PBEsol on HSE06 geometries run on IGZO (InGaZnO4) (P2/m), vacancy on the In sublattice, Ga and Zn ordered in rows, charge 0, spin 1/2, on the In site with 6 O at a mean 2.19 Å, about C1 symmetry, nucleus: O with 1 O at 1.31 Å and 1 In at 2.41 Å, part of the defect and with the most spin (remark: the state is in doubt; the sign means little, as η is near 1) finished: ¹⁷O quadrupole coupling constant = -13.6 MHz
r²SCAN on HSE06 geometries run on alpha-aluminum oxide (R-3c), La substituting for Al, charge +2, spin 1, about C1 symmetry, nucleus: O with 3 Al at 1.88 to 2.00 Å and 1 O at 2.12 Å, with the most spin, mean of 2 alike finished: ¹⁷O quadrupole coupling constant = -7.55 MHz, net spin within the atom's Voronoi cell = 0.479 electrons
r²SCAN on HSE06 geometries run on monoclinic HfO2 (P21/c), Si on Hf's site next to a vacancy of Hf, charge -3, spin 1/2, about C1 symmetry, nucleus: O with 2 Hf at 2.11 to 2.21 Å, with the most spin finished: ¹⁷O quadrupole coupling constant = -14.4 MHz, net spin within the atom's Voronoi cell = 0.842 electrons
HSE06 hybrid DFT run on HfSiO4 (I41/amd), vacancy of O next to a vacancy of Si, charge -3, spin 1/2, about Cs symmetry, nucleus: O with 1 Si at 1.62 Å and 2 Hf at 2.14 to 2.24 Å, 2.14 Å from the atom with the most spin (remark: the sign means little, as η is near 1) finished: ¹⁷O quadrupole coupling constant = -2.87 MHz, asymmetry parameter η = 0.90
PBEsol on HSE06 geometries run on alpha-quartz silica, Fe interstitial, charge +2, spin 2, about C1 symmetry, nucleus: O with 2 Si at 1.64 to 1.68 Å and 1 Fe at 2.31 Å, 2.31 Å from the atom with the most spin (remark: the sign means little, as η is near 1) finished: ¹⁷O quadrupole coupling constant = 4.70 MHz
r²SCAN on HSE06 geometries run on diamond (carbon), substitutional O, charge +1, spin 1/2, about C3v symmetry, nucleus: O with 3 C at 1.53 Å, part of the defect, 2.11 Å from the atom with the most spin finished: ¹⁷O quadrupole coupling constant = 12.9 MHz, net spin within the atom's Voronoi cell = 0.083 electrons
r²SCAN on HSE06 geometries run on zircon-type ZrSiO4, vacancy on the O sublattice, charge -1, spin 1/2, about Cs symmetry, nucleus: O with 1 Si at 1.63 Å and 2 Zr at 2.14 to 2.26 Å, 3.98 Å from the atom with the most spin, mean of 2 alike (remark: the sign means little, as η is near 1) finished: ¹⁷O quadrupole coupling constant = -2.51 MHz
r²SCAN on HSE06 geometries run on ordered Hf0.5Zr0.5O2 (Pc), oxygen divacancy (V(O)–V(O)), polar orthorhombic phase, Hf and Zr in alternate (001) planes, charge +1, spin 1/2, on the O site with 1 Hf and 2 Zr at a mean 2.11 Å and the O site with 2 Hf and 2 Zr at a mean 2.19 Å, about C1 symmetry, nucleus: O with 2 Zr at 2.06 to 2.13 Å and 1 Hf at 2.15 Å, 2.13 Å from the atom with the most spin finished: ¹⁷O quadrupole coupling constant = 0.78 MHz, net spin within the atom's Voronoi cell = 0.041 electrons
r²SCAN on HSE06 geometries run on cubic indium(III) oxide, Mg substituting for In, charge +1, spin 1, on the In site with 6 O at a mean 2.19 Å, about C1 symmetry, nucleus: O with 1 Mg at 2.08 Å and 3 In at 2.19 to 2.32 Å, 3.39 Å from the atom with the most spin (remark: a lower, rearranged state exists) finished: ¹⁷O quadrupole coupling constant = -3.78 MHz, net spin within the atom's Voronoi cell = 0.262 electrons
r²SCAN on HSE06 geometries run on monoclinic gallium(III) oxide, interstitial O, charge +1, spin 1/2, about C1 symmetry, nucleus: O with 1 O at 1.31 Å and 1 Ga at 2.00 Å, part of the defect and with the most spin finished: ¹⁷O quadrupole coupling constant = 14.2 MHz, net spin within the atom's Voronoi cell = 0.479 electrons
r²SCAN on HSE06 geometries run on baddeleyite (zirconium dioxide), C substituting for O, charge +3, spin 1/2, on the O site with 3 Zr at a mean 2.09 Å, about C1 symmetry, nucleus: O with 1 C at 1.38 Å and 2 Zr at 2.21 to 2.23 Å, 1.38 Å from the atom with the most spin finished: ¹⁷O quadrupole coupling constant = -7.21 MHz, net spin within the atom's Voronoi cell = 0.104 electrons
r²SCAN on HSE06 geometries run on sinoite (disilicon dinitride oxide), oxygen–silicon divacancy (V(O)–V(Si)), charge -3, spin 1/2, about C1 symmetry, nucleus: O with 2 Si at 1.63 Å, 3.83 Å from the atom with the most spin finished: ¹⁷O quadrupole coupling constant = -5.19 MHz, net spin within the atom's Voronoi cell = 0.003 electrons
PBEsol on HSE06 geometries run on cubic yttria, interstitial O, charge +1, spin 1/2, about C1 symmetry, nucleus: O with 1 O at 1.32 Å and 3 Y at 2.31 to 2.60 Å, 1.32 Å from the atom with the most spin (remark: the sign means little, as η is near 1) finished: ¹⁷O quadrupole coupling constant = -14.4 MHz
HSE06 hybrid DFT run on anatase TiO2 (I41/amd), Y on Ti's site, charge +1, spin 1, about D2d symmetry, nucleus: O with 3 Ti at 1.92 to 1.99 Å, 2.68 Å from the atom with the most spin, mean of 8 alike (remark: a lower, rearranged state exists; the sign means little, as η is near 1) finished: ¹⁷O quadrupole coupling constant = 1.18 MHz, asymmetry parameter η = 0.97
r²SCAN on HSE06 geometries run on tetragonal rutile tin dioxide, Ga substituting for Sn, charge +1, spin 1, about C2v symmetry, nucleus: O with 1 Ga at 1.98 Å and 2 Sn at 2.09 Å, 2.8 Å from the atom with the most spin, mean of 2 alike finished: ¹⁷O quadrupole coupling constant = 5.54 MHz, net spin within the atom's Voronoi cell = 0.080 electrons